First-principles data

## AgZn₂AlSe₄ (100) surface (I4̄2m), 8.6 Å film
r2SCAN meta-GGA results
CBM depth below vacuum: 4.38 eV

## In3Ga2As3Sb2 (Imm2), (010) surface, 8.7 Å film
DFT (PBEsol) results
CBM depth below vacuum: 4.16 eV

## Li₃AcBi₂ (112̄0) surface (P3̄m1), 9.5 Å film
r2SCAN meta-GGA results
CBM depth below vacuum: 2.81 eV

## RuSe₂ (C2/m), free-standing 2D crystal, 3 layers
r2SCAN+D3(BJ) results
CBM depth below vacuum: 4.51 eV

## InGa2Al2P5 (Cm), (010) surface, 3.9 Å film
HISS results
CBM depth below vacuum: 3.48 eV

## K2YO6I (Fm-3m), (110) surface, 11.6 Å film
r2SCAN meta-GGA results
CBM depth below vacuum: 3.46 eV

## Pb₂AuI₇ (100) surface (P1̄), 8.6 Å film
r2SCAN meta-GGA results
CBM depth below vacuum: 5.04 eV

## Mo₂RuTe₄ (010) surface (P1̄), 13.9 Å film
DFT-LDA results
CBM depth below vacuum: 4.62 eV

## KRhSe₂ (101̄0) surface (P3̄m1), 6.6 Å film
HISS+SOC results
CBM depth below vacuum: 3.84 eV

## Rb2CuAuCl6 (I4/mmm), (100) surface, 14.0 Å film
DFT (PBEsol) results
CBM depth below vacuum: 5.29 eV

## ordered Hf₀.₈Zr₀.₂Se₂ (C2/m), free-standing 2D crystal, 2 layers
HISS results
CBM depth below vacuum: 4.92 eV

## SnB₂O₃F₂ (P31m), free-standing 2D crystal, 1 layer
HISS results
remark: doubtful
CBM depth below vacuum: 6.44 eV

## SnPt₂Se₆ (P3̄1m), free-standing 2D crystal, 1 layer
HSE06+D3 results
CBM depth below vacuum: 4.05 eV

## corundum-type Ga₂O₃ (112̄0) surface, 7.5 Å film
DFT (PBEsol) results
CBM depth below vacuum: 5.53 eV
lab value: Ga2O3 (C2/m): electron affinity = 4 eV (approximate)

## Cu₂GeSSe₂ (100) surface (Cmc2₁), 5.8 Å film
HSEsol+SOC results
CBM depth below vacuum: 4.06 eV

## Ca₃Ga₂Ge₄ (010) surface (C2/m), 4.1 Å film
HSE06 hybrid DFT results
CBM depth below vacuum: 3.57 eV